Simulation summary

With r2SCAN, we obtain for Pt diffusion in bulk hcp Ru (remark: this method missed its lab check) a migration energy of the substitutional platinum–ruthenium vacancy complex of 2.43 eV.